Relaxed structures from a DFT study of these cases:
- the reaction Zr(SCH3)* + F* + CH3SH(g) → Zr(SCH3)2* + HF(g) at a top Zr atom (originally bonded to 6 F; already out on the surface, 6.4 Å from its lattice site) on fluorinated monoclinic ZrO2(-111), with 18.0 F per nm²
- the reaction Zr(SCH3)2* + 2 F* → Zr vacancy + ZrF2(SCH3)2(g) at a top Zr atom (originally bonded to 6 F; already out on the surface, 6.4 Å from its lattice site) on fluorinated monoclinic ZrO2(-111), with 18.0 F per nm²
- the reaction Zr* + 4 F* → Zr vacancy + ZrF4(g) at a top Zr atom (originally bonded to 6 F; already out on the surface, 6.4 Å from its lattice site) on fluorinated monoclinic ZrO2(-111), with 18.0 F per nm²
- the reaction Zr* + 4 F* + 2 CH3SH(g) → Zr vacancy + ZrF2(SCH3)2(g) + 2 HF(g) at a top Zr atom (originally bonded to 6 F; already out on the surface, 6.4 Å from its lattice site) on fluorinated monoclinic ZrO2(-111), with 18.0 F per nm²
- a top Zr atom (originally bonded to 6 F; already out on the surface, 6.4 Å from its lattice site) carrying 1 SCH3 (the surface has 1 F fewer) on fluorinated monoclinic ZrO2(-111), with 18.0 F per nm²
- a top Zr atom (originally bonded to 6 F; already out on the surface, 6.4 Å from its lattice site) carrying 2 SCH3 (the surface has 2 F fewer) on fluorinated monoclinic ZrO2(-111), with 18.0 F per nm²

They can include metastable forms and reference structures, such as a clean host or a free molecule. Learned potentials proposed many of the starting structures, and made any amorphous part.

A slab (2 C, 46 F, 6 H, 48 O, 2 S and 36 Zr atoms), relaxed in r2SCAN+rVV10 with the first 48 atoms held:
140
Lattice="11.9703 0 0 -4.9808 11.1149 0 0 0 30" pbc="T T F"
F 9.416 1.998 6.005
F 3.769 5.708 6.004
F -1.879 9.416 6
F 6.556 1.361 6.582
F 0.907 5.067 6.582
F 7.224 8.771 6.582
F 2.499 2.951 6.812
F 8.819 6.657 6.812
F 3.168 10.36 6.813
F -0.054 2.424 6.918
F 6.268 6.127 6.92
F 0.618 9.832 6.919
F 1.662 0.015 7.116
F 7.983 3.722 7.116
F 2.332 7.427 7.116
F 10.669 0.321 7.457
F 5.018 4.027 7.457
F -0.633 7.733 7.457
Zr 9.733 2.516 7.792
Zr 4.082 6.221 7.793
Zr -1.568 9.925 7.79
O 4.276 0.652 7.855
O -1.375 4.358 7.854
O 4.945 8.062 7.856
Zr 6.382 0.217 8.083
Zr 0.73 3.923 8.081
Zr 7.05 7.628 8.082
Zr 3.832 2.529 8.253
Zr -1.818 6.235 8.253
Zr 4.502 9.94 8.254
F 8.421 0.907 8.529
F 2.77 4.612 8.528
F -2.88 8.319 8.529
Zr 0.496 0.382 8.725
Zr 6.815 4.087 8.724
Zr 1.165 7.793 8.724
F 1.828 2.098 8.913
F 8.149 5.802 8.914
F 2.499 9.507 8.915
O 5.924 2.207 8.965
O 0.273 5.912 8.964
O 6.593 9.617 8.966
O -0.662 2.122 9.224
O 5.658 5.827 9.225
O 0.008 9.533 9.225
O 8.57 3.279 9.473
O 2.92 6.984 9.473
O -2.73 10.69 9.473
O 3.852 2.972 10.191
O -1.817 6.654 10.212
O 4.532 10.388 10.199
O 6.678 0.238 10.532
O 0.997 3.949 10.52
O 7.35 7.626 10.601
O 0.224 0.3 10.829
O 6.555 4.005 10.831
O 0.901 7.713 10.834
Zr 5.56 2.014 11.128
Zr -0.133 5.75 11.149
O 4.243 0.465 11.238
Zr 6.236 9.435 11.167
Zr -0.267 2.359 11.288
O -1.404 4.146 11.333
O 4.921 7.864 11.269
Zr 0.384 9.783 11.337
Zr 6.054 6.063 11.402
Zr 8.608 3.551 11.5
Zr 2.985 7.268 11.494
O 9.753 1.746 11.626
O 4.073 5.44 11.624
O -1.571 9.155 11.595
Zr -2.691 10.987 11.551
Zr 8.471 0.152 11.772
Zr 2.783 3.829 11.755
Zr -2.843 7.568 11.839
O 1.722 1.93 12.078
O 2.467 9.31 12.053
O 8.114 5.551 12.15
O 1.671 5.69 12.349
O 7.344 1.983 12.351
O -3.962 9.418 12.387
O 4.476 2.888 12.649
O -1.141 6.581 12.713
O 5.164 10.285 12.695
F -0.227 2.717 13.397
O 6.07 6.456 13.444
O 0.486 10.205 13.374
O 2.714 0.137 13.645
F 8.891 3.662 13.681
O 3.285 7.437 13.655
O 8.111 0.027 13.928
O 2.45 3.748 13.922
O -3.238 7.446 13.944
F 0.787 7.629 14.065
Zr 2.162 9.277 14.142
O 6.487 3.862 14.244
O 0.178 0.161 14.345
Zr 1.432 1.768 14.322
Zr 7.739 5.495 14.279
Zr 2.128 5.779 14.429
Zr 7.546 2.035 14.606
Zr 4.563 3.365 14.629
F 6.254 8.853 14.647
Zr -3.546 9.502 14.646
O 5.62 1.452 14.683
Zr 5.23 10.861 14.745
Zr -1.199 7.084 14.784
O -1.49 9.069 14.825
F 0.218 5.331 14.88
F 9.679 1.691 14.951
O 4.071 5.321 15.085
Zr -0.675 10.957 15.065
Zr 4.905 7.182 15.182
F -2.404 5.535 15.333
F 3.293 1.885 15.443
F 3.93 9.21 15.355
F 6.731 6.323 15.842
F 1.061 9.804 15.767
F 2.416 7.099 15.936
F 0.783 2.534 15.953
F -2.74 10.949 15.987
F -3.812 8.621 16.323
F 7.45 0.896 16.391
H -1.559 3.514 16.497
F -0.542 7.165 16.577
F 5.635 10.725 16.604
F 5.181 3.225 16.661
S 8.024 3.693 16.71
F 4.875 7.457 17.046
C 9.707 3.328 17.303
H 9.772 2.293 17.631
S 4.677 0.134 17.7
H 2.899 1.787 17.948
Zr 6.417 2.037 17.985
H 9.905 4 18.135
H 2.407 0.147 18.433
C 3.203 0.886 18.475
F 7.862 1.485 19.076
F 5.425 2.841 19.383
H 3.452 1.123 19.505

A slab (2 C, 46 F, 6 H, 48 O, 2 S and 36 Zr atoms), relaxed in r2SCAN+rVV10 with the first 48 atoms held:
140
Lattice="11.9703 0 0 -4.9808 11.1149 0 0 0 30" pbc="T T F"
F 9.416 1.998 6.005
F 3.769 5.708 6.004
F -1.879 9.416 6
F 6.556 1.361 6.582
F 0.907 5.067 6.582
F 7.224 8.771 6.582
F 2.499 2.951 6.812
F 8.819 6.657 6.812
F 3.168 10.36 6.813
F -0.054 2.424 6.918
F 6.268 6.127 6.92
F 0.618 9.832 6.919
F 1.662 0.015 7.116
F 7.983 3.722 7.116
F 2.332 7.427 7.116
F 10.669 0.321 7.457
F 5.018 4.027 7.457
F -0.633 7.733 7.457
Zr 9.733 2.516 7.792
Zr 4.082 6.221 7.793
Zr -1.568 9.925 7.79
O 4.276 0.652 7.855
O -1.375 4.358 7.854
O 4.945 8.062 7.856
Zr 6.382 0.217 8.083
Zr 0.73 3.923 8.081
Zr 7.05 7.628 8.082
Zr 3.832 2.529 8.253
Zr -1.818 6.235 8.253
Zr 4.502 9.94 8.254
F 8.421 0.907 8.529
F 2.77 4.612 8.528
F -2.88 8.319 8.529
Zr 0.496 0.382 8.725
Zr 6.815 4.087 8.724
Zr 1.165 7.793 8.724
F 1.828 2.098 8.913
F 8.149 5.802 8.914
F 2.499 9.507 8.915
O 5.924 2.207 8.965
O 0.273 5.912 8.964
O 6.593 9.617 8.966
O -0.662 2.122 9.224
O 5.658 5.827 9.225
O 0.008 9.533 9.225
O 8.57 3.279 9.473
O 2.92 6.984 9.473
O -2.73 10.69 9.473
O 3.829 2.944 10.223
O -1.802 6.648 10.196
O 4.525 10.404 10.192
O 6.647 0.264 10.55
O 1.011 3.906 10.547
O 7.343 7.629 10.525
O 0.24 0.315 10.814
O 6.548 3.997 10.825
O 0.888 7.704 10.836
Zr -0.062 5.722 11.146
Zr 6.195 9.432 11.134
Zr 5.529 2.05 11.177
O 4.928 7.858 11.227
Zr -0.272 2.352 11.281
O -1.389 4.155 11.346
Zr 6.037 6.066 11.347
Zr 0.41 9.772 11.344
O 4.241 0.458 11.368
Zr 8.613 3.549 11.484
Zr 2.963 7.244 11.549
Zr -2.683 10.956 11.514
O 9.741 1.756 11.577
O 4.093 5.429 11.583
O -1.58 9.152 11.595
Zr -2.874 7.56 11.739
Zr 8.442 0.165 11.776
Zr 2.801 3.875 11.857
O 2.462 9.331 12.004
O 8.091 5.57 12.093
O 1.759 1.858 12.157
O 1.701 5.671 12.319
O -3.986 9.408 12.311
O 7.351 2.011 12.383
O 4.486 2.923 12.741
O -1.178 6.627 12.655
O 5.196 10.334 12.684
F -0.26 2.603 13.375
O 6.049 6.41 13.417
O 0.501 10.071 13.398
O 3.481 7.643 13.57
F 8.926 3.765 13.652
O -2.337 11.071 13.835
O 8.091 0.014 13.897
O -3.266 7.436 13.873
O 2.351 3.701 14.013
F 0.869 7.536 13.97
Zr 7.683 5.494 14.215
Zr 2.253 9.207 14.157
Zr 1.455 1.749 14.259
F -0.036 5.065 14.327
O 0.233 0.101 14.418
O 6.521 3.813 14.412
Zr -3.558 9.413 14.516
F 5.6 1.362 14.566
Zr -1.175 6.958 14.622
Zr 7.711 2.06 14.674
F 6.3 8.797 14.653
Zr 5.235 10.909 14.703
Zr 4.511 3.446 14.8
O 9.749 1.695 14.934
O 3.995 5.368 15.021
Zr 1.837 5.608 15.001
O -1.496 8.918 14.954
Zr 4.863 7.195 15.119
Zr -0.601 10.769 15.066
F 3.255 1.738 15.397
F -2.527 5.67 15.442
F 4.016 9.345 15.451
F 6.758 6.309 15.817
F 2.61 7.377 15.808
F 1.149 9.783 15.803
F 0.402 2.31 15.929
F 0.183 6.667 16.114
F 8.472 3.43 16.169
F 7.432 1.06 16.294
F -3.739 9.29 16.4
F 5.092 3.108 16.594
F 1.9 4.577 16.567
Zr 10.334 2.628 16.797
F -1.014 10.846 16.912
F 4.921 7.462 17.007
F -0.862 4.343 17.069
S 10.866 0.041 17.241
H 3.58 10.764 17.949
H 4.642 9.33 18.143
C 4.56 10.408 18.255
H 7.851 4.204 18.711
H 9.506 4.854 18.896
S 9.446 2.409 19.034
C 8.794 4.108 19.246
H 4.749 10.697 19.285
H 8.622 4.248 20.311

A slab (2 C, 46 F, 6 H, 48 O, 2 S and 36 Zr atoms), relaxed in r2SCAN+rVV10 with the first 48 atoms held:
140
Lattice="11.9703 0 0 -4.9808 11.1149 0 0 0 30" pbc="T T F"
F 9.416 1.998 6.005
F 3.769 5.708 6.004
F -1.879 9.416 6
F 6.556 1.361 6.582
F 0.907 5.067 6.582
F 7.224 8.771 6.582
F 2.499 2.951 6.812
F 8.819 6.657 6.812
F 3.168 10.36 6.813
F -0.054 2.424 6.918
F 6.268 6.127 6.92
F 0.618 9.832 6.919
F 1.662 0.015 7.116
F 7.983 3.722 7.116
F 2.332 7.427 7.116
F 10.669 0.321 7.457
F 5.018 4.027 7.457
F -0.633 7.733 7.457
Zr 9.733 2.516 7.792
Zr 4.082 6.221 7.793
Zr -1.568 9.925 7.79
O 4.276 0.652 7.855
O -1.375 4.358 7.854
O 4.945 8.062 7.856
Zr 6.382 0.217 8.083
Zr 0.73 3.923 8.081
Zr 7.05 7.628 8.082
Zr 3.832 2.529 8.253
Zr -1.818 6.235 8.253
Zr 4.502 9.94 8.254
F 8.421 0.907 8.529
F 2.77 4.612 8.528
F -2.88 8.319 8.529
Zr 0.496 0.382 8.725
Zr 6.815 4.087 8.724
Zr 1.165 7.793 8.724
F 1.828 2.098 8.913
F 8.149 5.802 8.914
F 2.499 9.507 8.915
O 5.924 2.207 8.965
O 0.273 5.912 8.964
O 6.593 9.617 8.966
O -0.662 2.122 9.224
O 5.658 5.827 9.225
O 0.008 9.533 9.225
O 8.57 3.279 9.473
O 2.92 6.984 9.473
O -2.73 10.69 9.473
O 3.836 2.97 10.22
O -1.809 6.658 10.193
O 4.53 10.404 10.2
O 6.653 0.265 10.544
O 0.999 3.883 10.524
O 7.359 7.631 10.538
O 0.243 0.313 10.82
O 6.556 4 10.827
O 0.883 7.723 10.828
Zr -0.056 5.719 11.126
Zr 6.198 9.429 11.147
Zr 5.523 2.044 11.162
O 4.943 7.852 11.211
O 4.231 0.455 11.319
Zr -0.273 2.352 11.283
O -1.389 4.15 11.338
Zr 0.412 9.773 11.344
Zr 6.053 6.064 11.365
Zr 8.619 3.559 11.472
Zr 2.965 7.242 11.549
Zr -2.68 10.949 11.51
O 9.737 1.757 11.593
O 4.129 5.421 11.636
O -1.577 9.149 11.618
Zr 8.445 0.156 11.773
Zr 2.798 3.89 11.85
Zr -2.87 7.553 11.753
O 2.459 9.336 12.005
O 1.77 1.876 12.142
O 8.107 5.569 12.121
O 1.716 5.673 12.182
O -3.991 9.406 12.338
O 7.349 2.005 12.371
O -1.183 6.598 12.647
O 4.464 2.856 12.734
O 5.206 10.341 12.712
F -0.245 2.601 13.392
O 6.085 6.431 13.444
O 0.528 10.17 13.391
O 3.546 7.699 13.535
F 8.946 3.725 13.64
O -2.338 11.047 13.816
O 8.103 0.045 13.913
O -3.23 7.436 13.916
F 0.813 7.664 13.919
O 2.395 3.722 14.063
Zr 1.493 1.741 14.227
Zr 2.258 9.186 14.155
O 6.513 3.832 14.282
F 0.107 5.145 14.305
Zr 7.73 5.493 14.262
O 0.232 0.15 14.487
Zr -3.547 9.42 14.538
Zr 7.735 2.087 14.568
Zr -1.098 6.964 14.597
F 5.705 1.373 14.7
F 6.331 8.824 14.746
Zr 5.231 10.948 14.729
Zr 4.558 3.45 14.756
O 9.722 1.725 15.041
O -1.471 8.922 14.991
O 3.971 5.34 15.11
Zr 4.84 7.168 15.081
Zr -0.587 10.768 15.062
F 3.323 1.702 15.337
F -2.405 5.623 15.408
F 4.001 9.348 15.44
Zr 1.823 5.328 15.492
F 2.522 7.323 15.715
F 6.774 6.289 15.839
F 1.194 9.832 15.806
F 8.262 3.599 16.07
F 0.163 6.553 16.212
S 0.485 2.89 16.337
F 7.684 1.254 16.426
F -3.651 9.567 16.433
F 5.059 3.134 16.584
F -0.917 10.915 16.929
F 4.872 7.456 16.97
Zr 9.597 2.37 17.186
S 10.679 0 17.345
F 2.333 4.962 17.266
H 2.493 2.559 17.665
C 1.446 2.29 17.773
H 1.332 1.21 17.851
H 3.47 10.304 17.913
F -1.68 3.955 17.984
H 4.767 9.153 18.343
C 4.465 10.195 18.338
H 1.038 2.78 18.655
F 8.728 1.88 18.79
H 4.483 10.619 19.338

A molecule (2 C, 2 F, 6 H, 2 S and 1 Zr atoms), relaxed in r2SCAN+rVV10:
13
pbc="F F F"
Zr -0.643 -1.141 0.3
F -1.64 -2.14 -0.975
F -0.643 -1.908 2.042
S -1.559 1.098 0.474
C -1.489 1.252 -1.354
H -2.484 1.492 -1.719
H -0.787 2.04 -1.615
H -1.163 0.335 -1.858
S 1.636 -0.965 -0.509
C 2.114 -0.142 1.062
H 2.425 0.877 0.846
H 1.303 -0.096 1.796
H 2.931 -0.703 1.509

A molecule (2 C, 2 F, 6 H, 2 S and 1 Zr atoms), relaxed in r2SCAN+rVV10:
13
pbc="F F F"
Zr 0.757 -1.589 0.216
F 0.506 -1.001 2.014
F 1.828 -3.14 0.014
S 1.811 0.268 -0.957
C 1.219 1.697 0.029
H 2.016 2.438 0.029
H 1 1.422 1.059
H 0.334 2.124 -0.439
S -1.424 -2.034 -0.739
C -1.926 -0.31 -0.367
H -2.91 -0.334 0.096
H -1.255 0.196 0.336
H -1.956 0.265 -1.289
